Calculated properties

| Compound | Space group | Theory | Remark | Energy of mixing from Sr4PbSe5 and Sr4PbTe5 in the I4/m structure [meV/atom] |
|---|---|---|---|---|
| monoclinic Sr4PbTe4Se | Cm | HSE06 hybrid DFT | doubtful: it includes the strain energy of another functional's geometry | 11.52 |